First-principles data

Task: estimate the r²SCAN result for La2Zn3Al [Cm, No. 8].
Answer: average distance from the La site to its 16 nearest neighbors 3.441 angstrom